Calculated properties

According to PET-OMAD-S (machine-learned potential), YTiVIr2 (I-4m2, tetragonal) has a modulus of rigidity (Hill average) of 47.97 GPa, a Hill-averaged Young's modulus of 130.9 GPa, a C11 of 221.3 GPa, a C12 of 142.5 GPa, a C13 of 120.2 GPa and a C33 of 236.2 GPa.
According to PET-MAD-S 1.6 (machine-learned potential), RbZnP (P-6m2, hexagonal) has a modulus of rigidity (Hill average) of 29.05 GPa, a Hill-averaged Young's modulus of 70.56 GPa, a C11 of 114.0 GPa, a C12 of 26.99 GPa, a C13 of 11.48 GPa and a C33 of 63.00 GPa.